Within PBEsol, LuScSi2O7 in C2, No. 5 is found to have an electron effective mass of 2.03 electron masses. Ga3PAs2 in Imm2 (-1.5% uniaxial strain along [001]) was studied in PBE (remark: without LO-TO splitting), where its highest zone-center phonon equals 343 cm⁻¹.